When SF6 on alpha-cristobalite SiO2(101) bearing 4.9 surface Si-CH3 groups per nm² (molecular adsorption, coverage 0.61 nm⁻²) is calculated with r2SCAN+rVV10 (remark: not checked against measurements), the adsorption energy (negative if bound) is -0.22 eV.
We ran RPBE//rev-vdW-DF2 on adsorbed Al(N(CH3)2)Cl2 on the mixed Al–Rh-terminated (110) facet of RhAl (remark: the same calculation in rev-vdW-DF2 missed its lab check) and found that its adsorption energy (negative if bound) is -1.00 eV and its formation energy (against Al(s), CH4(g), NH3(g), HCl(g) and H2(g)) is -0.98 eV.
When tBuNHNH2 adsorbed on hydroxylated α-Al2O3(0001), with 15.3 bridging OH per nm² (molecular adsorption, coverage 0.73 nm⁻²) is calculated with r2SCAN+rVV10 (remark: not checked against measurements), the adsorption energy (negative if bound) is -0.91 eV.
We ran rev-vdW-DF2//r2SCAN+rVV10 on adsorbed SiCl4 on clean In0.5Ga0.5As(110) (molecular adsorption, coverage 0.69 nm⁻²) (remark: the same calculation in r2SCAN+rVV10 missed its lab check; the alloy is an ordered stand-in; at best metastable, as a reacted form is lower in r2SCAN+rVV10) and found that its adsorption energy (negative if bound) is -0.40 eV.
We ran vdW-DF2 on hexafluoroacetylacetone (enol) adsorbed on TiN(111), with a full layer of O in the places of the next N (molecular adsorption, coverage 1.08 nm⁻²) (remark: not checked against measurements; an idealized termination; a bond of the surface opens) and found that its adsorption energy (negative if bound) is -1.36 eV.
We ran RPBE-D3//r2SCAN+rVV10 on N2O on OH-terminated 4H-SiC(0001), all top-layer Si dangling bonds capped by OH (molecular adsorption, coverage 1.02 nm⁻²) (remark: not checked against measurements; an idealized termination) and found that its adsorption energy (negative if bound) is -0.18 eV.
We ran r2SCAN+rVV10 in VASP on AlMe2(OiPr) adsorbed on β-Si3N4(0001) with 6.0 F and 6.0 NH per nm² (molecular adsorption, coverage 0.67 nm⁻²) (remark: not checked against measurements; counts from the monomer, though the vapour can be largely dimers; at best metastable, as a reacted form is lower in r2SCAN+rVV10) and found that its adsorption energy (negative if bound) is -0.99 eV.
We ran r2SCAN+rVV10//rev-vdW-DF2 on SiBr3CH3 adsorbed on Si-terminated TiSi(210) (axes b < c < a) (remark: the same calculation in rev-vdW-DF2 missed its lab check) and found that its adsorption energy (negative if bound) is -0.77 eV and its formation energy (against CH4(g), SiH4(g), HBr(g) and H2(g)) is -3.13 eV.